Simulation summary

HSE run on Cs4Pd3Se2Br6 in C2/m, #12 finished: calculated direct gap E_g^dir = 2.54 eV
r2SCAN+rVV10 run on Ge2TeSe in R3m finished: conduction-band density of states effective mass = 0.85 m_0, lightest principal electron mass = 0.11 m_0, largest principal value of the conduction-band effective mass tensor = 0.34 m_0, splitting between the lowest and next conduction bands at the conduction band minimum = 0.40 eV, m*_DOS,h = 1.06 m_0, effective hole mass m_h* along the direction of smallest mass = 0.20 m_0
r²SCAN run on Cs2SnCl4 in Aea2 finished: r2SCAN electronic dielectric constant = 3.02
anisotropic Eliashberg theory in PBEsol run on ZrAl3-type Pd3In finished: superconducting transition temperature from anisotropic Eliashberg theory = 0.0 K
LDA run on CaZn in Pm-3m finished: magnetic moment = 0.00 μB/atom
r²SCAN run on CaNi2Ge2 in I4/mmm, #139 finished: reflectance at 633 nm = 44 %
r2SCAN+rVV10 run on Pb3V2O8 (lead orthovanadate) in C2/c, #15 finished: pressure dependence of the mean index of refraction d⟨n⟩/dP = 20.86 10⁻³ per GPa, stress-optical constant C_max = 35.5 per TPa, largest longitudinal-mode acousto-optic figure of merit = 48.43 10⁻¹⁵ s³/kg, maximum Brillouin figure of merit n⁷p²/(ρv) = 769.4 10⁻⁹ m² s/kg
r²SCAN run on Au2HgTl2Bi in Fmm2, #42 finished: calculated E_gap = 0.00 eV
r2SCAN's bands with HSE06's correction to the gap (without spin-orbit coupling) run on CaGa2N2 in R-3m, temperature: 300, carriers: holes, doping: 18 finished: calculated electronic band gap of the bands employed = 2.36 eV
r²SCAN run on YbCoH3 in Pm-3m, #221 finished: largest atomic magnetic moment = 1.37 Bohr magnetons, μ_0M = 0.00 T, ferromagnetic stabilization energy relative to the lowest competing magnetic order = -321 meV per magnetic atom
PET-OMAD, quasi-harmonic to first order (on a structure that the potential relaxed and DFT didn't) run on ScNi4H4 in I4/m, #87 finished: α_L (directional avg., 300 K, ML potential) = 23.7 ppm/°C, Grüneisen γ (300 K, ML potential) = 2.72, α_a(300 K) from a machine-learned interatomic potential = 22.3 ppm/°C, linear thermal expansion coefficient along the b axis at 300 K from a machine-learned potential = 22.3 ppm/°C, α_c (300 K, MLIP) = 26.5 ppm/°C
r²SCAN run on Ra3Al2Ge2 in Immm, #71 finished: magnetic moment = 0.00 μB/atom
r²SCAN run on UB6 in Pm-3m, #221 finished: largest atomic magnetic moment = 2.50 Bohr magnetons, μ_0M = 0.00 T, magnitude of the spin polarization at the Fermi level = 0.0 %, ferromagnetic stabilization energy relative to the lowest competing magnetic order = -61 meV per magnetic atom
GGA-PBEsol run on BeB2C2 in Pbcm, #57 finished: average linear CTE at 300 K from full quasi-harmonic PBEsol calculations = 3.8 ppm/°C, PBEsol percentage of the other modes' thermal expansion cancelled at 300 K by phonons that stiffen on expansion = 0.0 %
a learned potential, at 300 K with vibrations, on a structure that the potential relaxed and DFT didn't run on NaCu5S3 in P6_322, #182 finished: V(300 K) from an ML potential including phonons = 16.78 A^3/atom
r2SCANh run on Nb2Al in P-3m1, #164 finished: formation energy = -0.20 eV per atom